Computed values

gaseous InCl2(dmp)⁺, doublet, cation of: dichloro(3-dimethylaminopropyl)indium / ωB97X-D3(BJ) / net Hirshfeld charge on the In atom 0.64 e / Hirshfeld (stockholder) charge of each Cl atom -0.17 e / Hirshfeld charge on the 3-dimethylaminopropyl ligand 0.71 e / net Hirshfeld spin population at the In site 0.12 / Hirshfeld spin on each Cl 0.05 / Hirshfeld spin population on the 3-dimethylaminopropyl ligand 0.79